Calculated properties

scalar-relativistic r2SCAN run on B–Cu pair (neutral atoms, isolated), lowest state found, referenced to the free atoms (remark: not checked against measurements) finished: V(r = 0.8 Å) = 52.53 eV, V(r = 0.9 Å) = 30.83 eV, V(r = 1 Å) = 18.23 eV, V(r = 1.1 Å) = 10.45 eV, V(r = 1.2 Å) = 5.455 eV, V(r = 1.3 Å) = 2.212 eV
scalar-relativistic LDA run on an isolated pair of neutral Sn and Au atoms, lowest electronic state found, relative to the separate atoms (remark: not checked against measurements) finished: V(r = 1.5 Å) = 33.28 eV, V(r = 1.6 Å) = 19.79 eV, V(r = 1.8 Å) = 5.308 eV, V(r = 2 Å) = -0.681 eV, V(r = 2.2 Å) = -2.957 eV, V(r = 2.4 Å) = -3.609 eV
scalar-relativistic CCSD(T) run on an isolated pair of neutral Ni and Nb atoms, lowest electronic state found, relative to the separate atoms (remark: not checked against measurements) finished: V(r = 0.3 Å) = 7468.3 eV, V(r = 0.35 Å) = 4996.7 eV, V(r = 0.4 Å) = 3482.3 eV, V(r = 0.45 Å) = 2479.6 eV, V(r = 0.5 Å) = 1810.5 eV, V(r = 0.6 Å) = 1006.1 eV
scalar-relativistic ωB97M-V run on O–Co pair (neutral atoms, isolated), lowest state found, referenced to the free atoms (remark: not checked against measurements) finished: V(r = 0.4 Å) = 867.4 eV, V(r = 0.45 Å) = 603.0 eV, V(r = 0.5 Å) = 421.1 eV, V(r = 0.6 Å) = 214.1 eV, V(r = 0.7 Å) = 115.5 eV, V(r = 0.8 Å) = 65.19 eV
scalar-relativistic Hartree-Fock run on Ni–Cs pair (neutral atoms, isolated), lowest state found, referenced to the free atoms (remark: not checked against measurements) finished: V(r = 1.3 Å) = 43.32 eV, V(r = 1.4 Å) = 29.34 eV, V(r = 1.5 Å) = 20.41 eV, V(r = 1.6 Å) = 14.71 eV, V(r = 1.8 Å) = 8.877 eV, V(r = 2 Å) = 5.606 eV
scalar-relativistic MP2 run on H–Sr pair (neutral atoms, isolated), lowest state found, referenced to the free atoms (remark: not checked against measurements) finished: V(r = 0.6 Å) = 66.02 eV, V(r = 0.7 Å) = 41.40 eV, V(r = 0.9 Å) = 18.24 eV, V(r = 1 Å) = 12.31 eV, V(r = 1.1 Å) = 8.297 eV, V(r = 1.2 Å) = 5.457 eV
scalar-relativistic PBE0 run on Na–Ca pair (neutral atoms, isolated), lowest state found, referenced to the free atoms (remark: not checked against measurements) finished: V(r = 0.125 Å) = 11006.5 eV, V(r = 0.15 Å) = 8044.3 eV, V(r = 0.2 Å) = 4652.6 eV, V(r = 0.25 Å) = 2915.7 eV, V(r = 0.3 Å) = 1959.5 eV, V(r = 0.35 Å) = 1398.6 eV
scalar-relativistic LDA run on V–Ag pair (neutral atoms, isolated), lowest state found, referenced to the free atoms (remark: not checked against measurements) finished: V(r = 0.6 Å) = 998.2 eV, V(r = 0.7 Å) = 554.5 eV, V(r = 0.8 Å) = 322.0 eV, V(r = 0.9 Å) = 195.4 eV, V(r = 1 Å) = 122.0 eV, V(r = 1.1 Å) = 77.17 eV
scalar-relativistic ωB97M-V run on Ar–Cd pair (neutral atoms, isolated), lowest state found, referenced to the free atoms (remark: not checked against measurements) finished: V(r = 1.3 Å) = 42.34 eV, V(r = 1.4 Å) = 29.43 eV, V(r = 1.5 Å) = 20.53 eV, V(r = 1.6 Å) = 14.40 eV, V(r = 1.8 Å) = 7.249 eV, V(r = 2 Å) = 3.796 eV
scalar-relativistic LDA run on B–Hg pair (neutral atoms, isolated), lowest state found, referenced to the free atoms (remark: not checked against measurements) finished: V(r = 0.5 Å) = 652.2 eV, V(r = 0.6 Å) = 375.3 eV, V(r = 0.7 Å) = 219.8 eV, V(r = 0.8 Å) = 130.4 eV, V(r = 0.9 Å) = 79.08 eV, V(r = 1 Å) = 48.91 eV
scalar-relativistic PBE0 run on an isolated pair of neutral Ti and Cr atoms, lowest electronic state found, relative to the separate atoms (remark: not checked against measurements) finished: V(r = 0.5 Å) = 998.4 eV, V(r = 0.6 Å) = 527.1 eV, V(r = 0.7 Å) = 281.7 eV, V(r = 0.8 Å) = 157.1 eV, V(r = 0.9 Å) = 90.40 eV, V(r = 1 Å) = 52.85 eV
scalar-relativistic Hartree-Fock run on an isolated pair of neutral Ti and Xe atoms, lowest electronic state found, relative to the separate atoms (remark: not checked against measurements) finished: V(r = 2 Å) = 7.364 eV, V(r = 2.2 Å) = 4.165 eV, V(r = 2.4 Å) = 2.517 eV, V(r = 2.6 Å) = 1.640 eV, V(r = 2.8 Å) = 1.107 eV, V(r = 3 Å) = 0.779 eV
scalar-relativistic MP2 run on Ni–Y pair (neutral atoms, isolated), lowest state found, referenced to the free atoms (remark: not checked against measurements) finished: V(r = 0.35 Å) = 4792.4 eV, V(r = 0.4 Å) = 3341.0 eV, V(r = 0.45 Å) = 2391.1 eV, V(r = 0.5 Å) = 1742.0 eV, V(r = 0.6 Å) = 983.1 eV, V(r = 0.7 Å) = 538.6 eV
scalar-relativistic Hartree-Fock run on In–Ba pair (neutral atoms, isolated), lowest state found, referenced to the free atoms (remark: not checked against measurements) finished: V(r = 0.8 Å) = 773.0 eV, V(r = 0.9 Å) = 490.8 eV, V(r = 1 Å) = 314.2 eV, V(r = 1.1 Å) = 205.3 eV, V(r = 1.2 Å) = 138.2 eV, V(r = 1.3 Å) = 95.55 eV
scalar-relativistic Hartree-Fock run on P–Tc pair (neutral atoms, isolated), lowest state found, referenced to the free atoms (remark: not checked against measurements) finished: V(r = 0.5 Å) = 1209.3 eV, V(r = 0.6 Å) = 695.0 eV, V(r = 0.7 Å) = 427.3 eV, V(r = 0.8 Å) = 271.1 eV, V(r = 0.9 Å) = 172.6 eV, V(r = 1 Å) = 109.6 eV
scalar-relativistic ωB97M-V run on an isolated pair of neutral Pd and Ir atoms, lowest electronic state found, relative to the separate atoms (remark: not checked against measurements; lacks spin-orbit coupling, which matters here) finished: V(r = 1.1 Å) = 156.4 eV, V(r = 1.2 Å) = 97.69 eV, V(r = 1.3 Å) = 61.34 eV, V(r = 1.4 Å) = 38.03 eV, V(r = 1.5 Å) = 23.19 eV, V(r = 1.6 Å) = 13.86 eV